Simulation summary

Ba2Mg12In5 [R-3m] by r²SCAN → lightness (L*) 89, a* coordinate in CIELAB color space 0.00, b* value 0.00, colour coordinate C* (CIELAB) 0.00
intermetallic HfZr6Al [P4/mmm, no. 123] by r²SCAN → lightness (L*) 82, a* coordinate in CIELAB color space 1, b* value 9, colour coordinate C* (CIELAB) 9
YRhGe2 [Immm] by r²SCAN → lightness (L*) 74, a* coordinate in CIELAB color space -1, b* value 0.00, colour coordinate C* (CIELAB) 1
Hf2NbIr [P4/mmm] by r²SCAN → lightness (L*) 79, a* coordinate in CIELAB color space 3, b* value 9, colour coordinate C* (CIELAB) 9
Sc4RhIn12 [Im-3m] by r²SCAN → lightness (L*) 80, a* coordinate in CIELAB color space 0.00, b* value -3, colour coordinate C* (CIELAB) 3
intermetallic Ni2CuGa [P4/mmm, no. 123] by r²SCAN → lightness (L*) 81, a* coordinate in CIELAB color space 2, b* value 4, colour coordinate C* (CIELAB) 4
intermetallic CePdAl [P-62m, no. 189] by r²SCAN → lightness (L*) 79, a* coordinate in CIELAB color space -1, b* value 10, colour coordinate C* (CIELAB) 10
intermetallic Y2Ru2Ga [Immm, no. 71] by r²SCAN → lightness (L*) 77, a* coordinate in CIELAB color space -1, b* value -1, colour coordinate C* (CIELAB) 1
intermetallic RuIrZn [I4mm, no. 107] by r²SCAN → lightness (L*) 83, a* coordinate in CIELAB color space 1, b* value 0.00, colour coordinate C* (CIELAB) 1
intermetallic Y2Ga3Sn [Pmm2, no. 25] by r²SCAN → lightness (L*) 82, a* coordinate in CIELAB color space 1, b* value 10, colour coordinate C* (CIELAB) 10
ordered Sr0.5Ca1.5Zn [P4mm, no. 99] by r²SCAN → lightness (L*) 88, a* coordinate in CIELAB color space -4, b* value 18, colour coordinate C* (CIELAB) 18
intermetallic La2AgAu3In4 [P-4m2, no. 115] by r²SCAN → lightness (L*) 77, a* coordinate in CIELAB color space 5, b* value 8, colour coordinate C* (CIELAB) 9